Computed values

formula  system  method  remark  lattice thermal conductivity at 300 K (1e21 defects/cm³) [W/(m K)]
4H-carborundum  Mo at an interstitial site, 4H, charge q = 0, isotropic average  r²SCAN + T-matrix and Boltzmann transport  this method missed its lab check; rough, as it's largely extrapolated to long waves  51.2